DFT results

r2SCAN+rVV10 with HSE06 band edges run on alpha-bismuth(III) telluride, Fe_Bi (remark: not converged with the cell's size; spin-orbit coupling matters here, and is left out; less sure for a partly filled d or f shell; this method missed its lab check) finished: transition level above valence band (0/-1) = 0.41 eV, transition level below conduction band (0/-1) = 0.43 eV
r2SCAN+rVV10//rev-vdW-DF2 run on reaction EtCpH* → (EtCp)* + H* on Ni/Si-terminated NiSi(111) precovered with 1.9 (EtCp) per nm², 1.54 nm² cell, EtCpH: 1-ethylcyclopentadiene (remark: the same calculation in rev-vdW-DF2 missed its lab check on clean surfaces' barriers; the clean surface's cell may differ in width) finished: energy of the transition state less that on the clean surface, both relative to the gas = 0.25 eV
transition-state theory with Eckart tunneling on PW6B95-D3(BJ)//ωB97X-D3(BJ) run on the gas-phase oxidative addition Ir(hfac)(CO) + H2O → IrH(hfac)(OH)(CO), hfac: hexafluoroacetylacetonate (remark: the same calculation in ωB97M-V missed its lab check on rates; overstated, as the saddle lies below the reactants; may be far slower at low pressure) finished: log10 of the rate constant in cm³ molecule⁻¹ s⁻¹ (100 °C, high-pressure limit) = -9.3, log10 of the rate constant in cm³ molecule⁻¹ s⁻¹ (200 °C, high-pressure limit) = -9.5, log10 of the rate constant in cm³ molecule⁻¹ s⁻¹ (300 °C, high-pressure limit) = -10.0, log10 of the rate constant in cm³ molecule⁻¹ s⁻¹ (400 °C, high-pressure limit) = -10.4
r²SCAN run on cobalt monosilicide (P2_13, #198), B20 structure, tension along [111], transverse stresses relaxed finished: Young's modulus (at small strain) = 344 GPa